First-principles data

We ran SOGGA on the (110) surface of Sc2CoGa (Fm-3m) (4.5 Å film) (remark: not the ground state) and found that its density of electronic states g(E) within roughly 0.2 eV on either side of the Fermi level is 0.908 states/eV per atom and its largest atomic spin magnetic moment is 0.000 μB.
We ran DFT (r2SCAN) on TaTiMoPt (I4/mmm) and found that its volume is 16.2 Å^3/atom.
We ran PBEsol+DMFT on HfPtNiZn (F-43m) and found that its maximum dynamically screened moment of a d shell in the paramagnetic state is 0.102 μB and its largest instantaneous d-shell magnetic moment is 0.997 μB.
We ran DFT-PBEsol on neutral antisite Zn on the Sb sublattice (site 2 of 3) in Y2ZnSb4 (P-4m2) (28-atom simulation cell, with respect to the elemental phases) (remark: doubtful) and found that its energy of formation is 0.66 eV.